DFT results

| compound | space group | functional | result |
|---|---|---|---|
| monoclinic Ni4Au2Ge7 | #12 | DFT (r2SCAN) | intensity reflection coefficient at 450 nm 59 %; intensity reflection coefficient at 550 nm 60 %; intensity reflection coefficient at 633 nm 61 %; intensity reflection coefficient at 650 nm 61 % |
| tetragonal YAgGa5 | #123 | DFT (r2SCAN) | wavelength of the dip in R(λ) 400 nm; reflectance R(λ_dip) 63 % |